Computed values

[DD-PBE0 on HSE06 geometries] polar orthorhombic HfO2 [Pca21, #29], Ti_{Hf}, charge +1, spin 1/2, about C1 symmetry, nucleus: O with 2 Hf at 2.13 to 2.26 Å, 1 Ti at 2.14 Å and 1 O at 2.29 Å, with the most spin (remark: a lower, rearranged state exists; the electron may be partly the host's own): isotropic ¹⁷O HFCC = -54.2 MHz, ¹⁷O anisotropic HFCC A_aniso (A∥ = A_iso + 2A_aniso) = -90.9 MHz, eQV_zz/h at the ¹⁷O nucleus = -8.85 MHz, net spin within the atom's Voronoi cell = 0.580 electrons